DFT results

formula & space group & system & functional & remark & result \\
\hline
In4Al2Sb3As3 & P3m1 & - & mBEEF & - & ΔH$_f$ -0.28 eV atom⁻¹ \\
Ag$_2$Zn$_2$AlGaSe$_6$ & #1 & - & PET-OMAD-S+D3(BJ) (machine-learned potential) & - & G$_{VRH}$ 20.37 GPa; Young's modulus (Voigt–Reuss–Hill average) 55.34 GPa; Hill-averaged Poisson ratio 0.358; aggregate compressional wave velocity V$_P$ 4.073 km s⁻¹; transverse acoustic velocity v$_T$ in polycrystalline form 1.915 km s⁻¹; θ$_D$^el 226.2 K \\
Zn$_3$SeTe$_2$ & #21 & - & PET-OMAD-S (machine-learned potential) & without LO-TO splitting & highest-frequency Γ mode without LO–TO splitting 212 cm^-1 \\
LaKSeTe & #160 & - & r2SCAN & - & θ$_D$^el 204.2 K \\
SiF4 & C2/c & +2% biaxial strain in the (001) plane, other dimensions held & HSE06+D3 & - & calculated direct band gap 10.28 eV; energy relative to the unstrained structure -1.057 meV/atom; average in-plane stress (tensile positive) 0.321 GPa \\
GaAlBP$_3$ & #44 & - & PBEsol+D3(BJ) & - & calculated direct band gap 0.768 eV \\
C$_6$H$_2$F$_4$O$_2$ & #14 & pressure: 1.5 GPa & r²SCAN+rVV10 & doubtful & direction-averaged hole mass m$_h$ (harmonic mean) 5.894 m₀ \\
InGeS$_3$ & #12 & - & GW (G0W0@HSE06) & - & calculated bandgap energy 2.05 eV \\
Ba3Ta2O3S4 & P63 & - & SevenNet-0 (machine-learned potential) & - & ΔH$_f$ -2.18 eV atom⁻¹ \\
Ti$_5$As$_3$ & #193 & - & SOGGA & - & electronic DOS in a window of about ±0.4 eV centered on the Fermi energy 0.903 states/eV per atom \\
BeAu$_2$GeO$_4$ & #82 & - & SevenNet-0 (machine-learned potential) & - & minimum optical phonon frequency ω$_{min}$ at the Γ point (imaginary modes negative) -37.72 cm^-1 \\
Cu7PtAu & Imm2 & +2.4% biaxial strain in the (100) plane & SCAN+rVV10 & - & electronic DOS in a window of about ±0.2 eV centered on the Fermi energy 0.336 states/eV per atom \\